DFT results

Within r²SCAN, Zr2CoNi in Amm2 is found to have a maximum on-site magnetic moment of 0.89 Bohr magnetons, a net magnetization of 0.00 T, an absolute value of the spin polarization at E_F of 0.00 % and a ferromagnetic stabilization energy relative to the lowest competing magnetic order of -9 meV per magnetic atom.
Within r²SCAN, Ga3NiZr2 in R-3m, #166 is found to have a maximum on-site magnetic moment of 0.53 Bohr magnetons, a net magnetization of 0.00 T, an absolute value of the spin polarization at E_F of 0.00 % and a ferromagnetic stabilization energy relative to the lowest competing magnetic order of -10 meV per magnetic atom.
Within r2SCAN+U, O9SnV3 in Cc, #9 (remark: the magnetic order is undecided) is found to have a maximum on-site magnetic moment of 0.71 Bohr magnetons, a net magnetization of 0.07 T and a ferromagnetic stabilization energy relative to the lowest competing magnetic order of -1 meV per magnetic atom.
Within r²SCAN, AlFeSc in Amm2, #38 is found to have a maximum on-site magnetic moment of 2.53 Bohr magnetons, a net magnetization of 0.41 T, an absolute value of the spin polarization at E_F of 16 % and a ferromagnetic stabilization energy relative to the lowest competing magnetic order of 4 meV per magnetic atom.
Within r²SCAN, Ba2O13Ti6 in C2/m, #12 is found to have a maximum on-site magnetic moment of 0.28 Bohr magnetons, a net magnetization of 0.00 T and a ferromagnetic stabilization energy relative to the lowest competing magnetic order of -13 meV per magnetic atom.
Within r²SCAN, Al4Fe8Y in I4/mmm, #139 is found to have a maximum on-site magnetic moment of 2.84 Bohr magnetons, a net magnetization of 1.21 T, an absolute value of the spin polarization at E_F of 27 % and a ferromagnetic stabilization energy relative to the lowest competing magnetic order of 85 meV per magnetic atom.
CaCr3O14P4 in P21/c, #14 was studied in r2SCAN+U, where its maximum on-site magnetic moment equals 3.19 Bohr magnetons, its net magnetization equals 0.00 T and its ferromagnetic stabilization energy relative to the lowest competing magnetic order equals -9 meV per magnetic atom.
Mn2O8V3 in P63mc, #186 was studied in r2SCAN+rVV10, where its maximum on-site magnetic moment equals 3.82 Bohr magnetons and its ferromagnetic stabilization energy relative to the lowest competing magnetic order equals -20.8 meV per magnetic atom.
BaO6RuTe in P312, #149 was studied in r²SCAN (remark: the magnetic order is undecided), where its maximum on-site magnetic moment equals 1.16 Bohr magnetons, its net magnetization equals 0.00 T and its ferromagnetic stabilization energy relative to the lowest competing magnetic order equals -1 meV per magnetic atom.
BiLa6Pt4 in Cmcm, #63 was studied in r²SCAN (remark: the magnetic order is undecided), where its maximum on-site magnetic moment equals 0.08 Bohr magnetons, its net magnetization equals 0.02 T and its absolute value of the spin polarization at E_F equals 1 %.
CrS4TiV in Cm, #8 was studied in r²SCAN, where its maximum on-site magnetic moment equals 2.61 Bohr magnetons, its net magnetization equals 0.00 T and its ferromagnetic stabilization energy relative to the lowest competing magnetic order equals -33 meV per magnetic atom.
Within r²SCAN, P5Pr6 in C2/m, #12 (remark: 4f moments left out; the magnetic order is undecided) is found to have a maximum on-site magnetic moment of 0.03 Bohr magnetons, a net magnetization of 0.04 T and an absolute value of the spin polarization at E_F of 22 %.
H3NiO7STb in Pnma, #62 was studied in r2SCAN+U (remark: 4f moments left out), where its maximum on-site magnetic moment equals 1.71 Bohr magnetons, its net magnetization equals 0.00 T and its ferromagnetic stabilization energy relative to the lowest competing magnetic order equals -7 meV per magnetic atom.
BBaRu in P4/nmm, #129 was studied in vdW-DF3-opt2, where its maximum on-site magnetic moment equals 0.07 Bohr magnetons, its net magnetization equals 0.07 T and its absolute value of the spin polarization at E_F equals 11 %.
Within r2SCAN+U, CuMg14ZnO16 in Cmmm (remark: the magnetic order is undecided) is found to have a maximum on-site magnetic moment of 0.70 Bohr magnetons, a net magnetization of 0.04 T and a ferromagnetic stabilization energy relative to the lowest competing magnetic order of -0.7 meV per magnetic atom.
Sc6Sn2O in P-3m1 was studied in r²SCAN (remark: the magnetic order is undecided), where its maximum on-site magnetic moment equals 0.36 Bohr magnetons, its net magnetization equals 0.32 T, its absolute value of the spin polarization at E_F equals 0.00 % and its ferromagnetic stabilization energy relative to the lowest competing magnetic order equals 4 meV per magnetic atom.
Within r²SCAN, O7Sb3Sr in Pnma, #62 is found to have a maximum on-site magnetic moment of 0.10 Bohr magnetons, a net magnetization of 0.00 T, an absolute value of the spin polarization at E_F of 0.00 % and a ferromagnetic stabilization energy relative to the lowest competing magnetic order of -6 meV per magnetic atom.
Within r²SCAN, V6Cr5Al in Immm is found to have a maximum on-site magnetic moment of 1.58 Bohr magnetons, a net magnetization of 0.08 T and an absolute value of the spin polarization at E_F of 51 %.
CuHgMn2O6 in C2/m was studied in HSEsol, where its maximum on-site magnetic moment equals 2.53 Bohr magnetons, its net magnetization equals 0.00 T and its ferromagnetic stabilization energy relative to the lowest competing magnetic order equals -53 meV per magnetic atom.
Mg2NiO8Ta2 in C2/c, #15 was studied in r2SCAN+U (remark: the magnetic order is undecided), where its maximum on-site magnetic moment equals 1.72 Bohr magnetons, its net magnetization equals 0.16 T and its ferromagnetic stabilization energy relative to the lowest competing magnetic order equals 0.0 meV per magnetic atom.
Mn2AlCr3S8 in R-3m was studied in r²SCAN, where its maximum on-site magnetic moment equals 4.13 Bohr magnetons, its net magnetization equals 0.00 T and its ferromagnetic stabilization energy relative to the lowest competing magnetic order equals -8 meV per magnetic atom.
Within r²SCAN, Fe9Lu2Tm in R-3m, #166 (remark: 4f moments left out) is found to have a maximum on-site magnetic moment of 2.66 Bohr magnetons, a net magnetization of 1.25 T, an absolute value of the spin polarization at E_F of 50 % and a ferromagnetic stabilization energy relative to the lowest competing magnetic order of 53 meV per magnetic atom.
AgNV2 in P63/mmc, #194 was studied in r²SCAN, where its maximum on-site magnetic moment equals 0.64 Bohr magnetons, its net magnetization equals 0.00 T, its absolute value of the spin polarization at E_F equals 0.00 % and its ferromagnetic stabilization energy relative to the lowest competing magnetic order equals -12 meV per magnetic atom.
Cr2K2MnSe6 in C2/m, #12 was studied in r²SCAN (remark: the magnetic order is undecided), where its maximum on-site magnetic moment equals 3.40 Bohr magnetons, its net magnetization equals 0.38 T and its ferromagnetic stabilization energy relative to the lowest competing magnetic order equals 0.0 meV per magnetic atom.